Ba2PI in P-3m1 by r2SCAN+rVV10 -> V/N 39.6 Å³/atom
LiBrCl2 in C2/m by r2SCAN+rVV10 -> calculated Eg 1.95 eV